skutterudite CePt4Ge12
functional: r²SCAN
Ce 5d orbital occupancy per atom: 2.0
normalized first moment of the occupied Ce 5d projected density of states about EF: -2.86 eV
Ce 4f orbital occupancy per atom: 1.2
normalized first moment of the occupied Ce 4f projected density of states about EF: -0.45 eV
Pt 5d orbital occupancy per atom: 8.9
normalized first moment of the occupied Pt 5d projected density of states about EF: -3.88 eV

La2CoGa [P21/m, monoclinic]
functional: r²SCAN
La 5d orbital occupancy per atom: 2.3
normalized first moment of the occupied La 5d projected density of states about EF: -1.57 eV
La 4f orbital occupancy per atom: 0.2
normalized first moment of the occupied La 4f projected density of states about EF: -1.19 eV
Co 3d orbital occupancy per atom: 7.8
normalized first moment of the occupied Co 3d projected density of states about EF: -2.00 eV

Zr2MoPd [P4/mmm, tetragonal]
functional: r²SCAN
Zr 4d orbital occupancy per atom: 2.9
normalized first moment of the occupied Zr 4d projected density of states about EF: -2.05 eV
Mo 4d orbital occupancy per atom: 5.4
normalized first moment of the occupied Mo 4d projected density of states about EF: -1.58 eV
Pd 4d orbital occupancy per atom: 9.2
normalized first moment of the occupied Pd 4d projected density of states about EF: -3.75 eV

Pr7Co6Al7 [P4/mbm, tetragonal]
functional: r²SCAN
Pr 5d orbital occupancy per atom: 2.4
normalized first moment of the occupied Pr 5d projected density of states about EF: -2.04 eV
Co 3d orbital occupancy per atom: 7.9
normalized first moment of the occupied Co 3d projected density of states about EF: -1.69 eV
Al 3p orbital occupancy per atom: 2.2
normalized first moment of the occupied Al 3p projected density of states about EF: -2.24 eV

VPd15Sn4 [P4/mmm, tetragonal]
functional: r²SCAN
V 3d orbital occupancy per atom: 3.6
normalized first moment of the occupied V 3d projected density of states about EF: -1.95 eV
Pd 4d orbital occupancy per atom: 9.3
normalized first moment of the occupied Pd 4d projected density of states about EF: -2.92 eV
Sn 5s orbital occupancy per atom: 1.4
normalized first moment of the occupied Sn 5s projected density of states about EF: -7.69 eV

Na3InAs2 [P21/c, monoclinic]
functional: r²SCAN
In 5s orbital occupancy per atom: 1.1
DOS-weighted average of E − E_VBM over occupied In 5s states: -5.78 eV
In 5p orbital occupancy per atom: 1.9
As 4s orbital occupancy per atom: 1.7
DOS-weighted average of E − E_VBM over occupied As 4s states: -9.91 eV
As 4p orbital occupancy per atom: 4.3

CaYMgIn [F-43m, cubic]
functional: r²SCAN
Y 4d orbital occupancy per atom: 2.3
normalized first moment of the occupied Y 4d projected density of states about EF: -1.62 eV
In 5s orbital occupancy per atom: 1.4
normalized first moment of the occupied In 5s projected density of states about EF: -5.75 eV
In 5p orbital occupancy per atom: 3.2
normalized first moment of the occupied In 5p projected density of states about EF: -1.83 eV

LaCoC2 [Cc, monoclinic]
functional: r²SCAN
C 2p orbital occupancy per atom: 3.2
normalized first moment of the occupied C 2p projected density of states about EF: -4.97 eV

C10H10N2S6Zn [C2/c, monoclinic]
functional: r²SCAN+rVV10
C 2p orbital occupancy per atom: 2.9
DOS-weighted average of E − E_VBM over occupied C 2p states: -5.65 eV
S 3p orbital occupancy per atom: 4.1
DOS-weighted average of E − E_VBM over occupied S 3p states: -2.69 eV

C12H10BiI3N2 [P-1, triclinic]
functional: r²SCAN+rVV10
Bi 6s orbital occupancy per atom: 2.0
DOS-weighted average of E − E_VBM over occupied Bi 6s states: -9.70 eV
Bi 6p orbital occupancy per atom: 2.1
DOS-weighted average of E − E_VBM over occupied Bi 6p states: -3.22 eV
I 5p orbital occupancy per atom: 5.4
DOS-weighted average of E − E_VBM over occupied I 5p states: -0.95 eV

Sc4InSbO [Cmcm, orthorhombic]
functional: r²SCAN
Sc 3d orbital occupancy per atom: 1.8
normalized first moment of the occupied Sc 3d projected density of states about EF: -2.22 eV
In 5s orbital occupancy per atom: 1.3
normalized first moment of the occupied In 5s projected density of states about EF: -6.05 eV
In 5p orbital occupancy per atom: 2.9
normalized first moment of the occupied In 5p projected density of states about EF: -1.84 eV

Cu2CoGaO4 [P-3m1]
functional: r²SCAN+U
Cu 3d orbital occupancy per atom: 9.6
DOS-weighted average of E − E_VBM over occupied Cu 3d states: -1.69 eV
Co 3d orbital occupancy per atom: 7.2
DOS-weighted average of E − E_VBM over occupied Co 3d states: -2.96 eV
Ga 4s orbital occupancy per atom: 0.5
DOS-weighted average of E − E_VBM over occupied Ga 4s states: -7.69 eV

IrCuAl2 [Cmme, orthorhombic]
functional: r²SCAN
Ir 5d orbital occupancy per atom: 8.2
normalized first moment of the occupied Ir 5d projected density of states about EF: -4.02 eV
Cu 3d orbital occupancy per atom: 9.7
normalized first moment of the occupied Cu 3d projected density of states about EF: -4.17 eV
Al 3p orbital occupancy per atom: 2.3
normalized first moment of the occupied Al 3p projected density of states about EF: -5.23 eV

CaAlTeO6 [P-31c, trigonal]
functional: r²SCAN
Al 3p orbital occupancy per atom: 0.6
normalized first moment of the occupied Al 3p projected density of states about EF: -3.48 eV
Te 5s orbital occupancy per atom: 0.7
normalized first moment of the occupied Te 5s projected density of states about EF: -8.88 eV
Te 5p orbital occupancy per atom: 1.2
normalized first moment of the occupied Te 5p projected density of states about EF: -4.96 eV

Gd3Mn2C6 [P63/m, hexagonal]
functional: r²SCAN
C 2p orbital occupancy per atom: 3.2
normalized first moment of the occupied C 2p projected density of states about EF: -5.25 eV

La2AuGa7 [P-4m2]
functional: r²SCAN
La 5d orbital occupancy per atom: 2.1
normalized first moment of the occupied La 5d projected density of states about EF: -2.78 eV
La 4f orbital occupancy per atom: 0.2
normalized first moment of the occupied La 4f projected density of states about EF: -1.68 eV
Au 5d orbital occupancy per atom: 9.5
normalized first moment of the occupied Au 5d projected density of states about EF: -5.33 eV

Mn2CuSb3 [P-4m2, tetragonal]
functional: r²SCAN
Sb 5p orbital occupancy per atom: 3.6
normalized first moment of the occupied Sb 5p projected density of states about EF: -3.51 eV

Ta4Ru5Sn [P4/mmm]
functional: r²SCAN
Sn 5p orbital occupancy per atom: 2.6
normalized first moment of the occupied Sn 5p projected density of states about EF: -4.99 eV

Fe2AuO [Ima2]
functional: r²SCAN
Fe 3d orbital occupancy per atom: 6.4
normalized first moment of the occupied Fe 3d projected density of states about EF: -3.49 eV
Au 5d orbital occupancy per atom: 9.7
normalized first moment of the occupied Au 5d projected density of states about EF: -4.66 eV
O 2p orbital occupancy per atom: 5.1
normalized first moment of the occupied O 2p projected density of states about EF: -6.33 eV

Sr2Pt4CuGe3 [P-4m2, tetragonal]
functional: r²SCAN
Pt 5d orbital occupancy per atom: 9.1
normalized first moment of the occupied Pt 5d projected density of states about EF: -3.62 eV
Cu 3d orbital occupancy per atom: 9.8
normalized first moment of the occupied Cu 3d projected density of states about EF: -2.53 eV
Ge 4s orbital occupancy per atom: 1.6
normalized first moment of the occupied Ge 4s projected density of states about EF: -9.12 eV

CoGeRuO6 [P-31c]
functional: r²SCAN+U
Ru 4d orbital occupancy per atom: 5.5
normalized first moment of the occupied Ru 4d projected density of states about EF: -4.52 eV
O 2p orbital occupancy per atom: 4.9
normalized first moment of the occupied O 2p projected density of states about EF: -3.50 eV

Ba2CaMg [Imm2]
functional: r²SCAN
Ba 5p orbital occupancy per atom: 6.0
normalized first moment of the occupied Ba 5p projected density of states about EF: -14.50 eV

Ca4InGe3 [Pmm2, orthorhombic]
functional: r²SCAN
Ge 4p orbital occupancy per atom: 3.6
normalized first moment of the occupied Ge 4p projected density of states about EF: -2.30 eV

La3EuO4Cl4 [Pmm2, orthorhombic]
functional: r²SCAN
La 5d orbital occupancy per atom: 1.2
DOS-weighted average of E − E_VBM over occupied La 5d states: -2.21 eV
La 4f orbital occupancy per atom: 0.2
DOS-weighted average of E − E_VBM over occupied La 4f states: -1.28 eV
Eu 5d orbital occupancy per atom: 1.1
DOS-weighted average of E − E_VBM over occupied Eu 5d states: -2.25 eV